Compound  Symmetry  Functional  Remark  Highest optical phonon frequency at Γ [1/cm]
UAu2  P6/mmm  LDA  not the ground state; without LO-TO splitting  152